Simulation summary

Formula & Symmetry & Theory & Mean atomic volume [Å³/atom] \\
\hline
orthorhombic Ti3PbC & Cmcm, No. 63 & r²SCAN & 16 \\